With r2SCAN meta-GGA, we obtain for monoclinic CuLaTeS (P21/c) an energy above hull of 0.0 meV/atom, a cohesive energy of 4.77 eV/atom, a density of 6.33 g/cm³ and a formation energy with spin-orbit coupling of -1.499 eV/atom.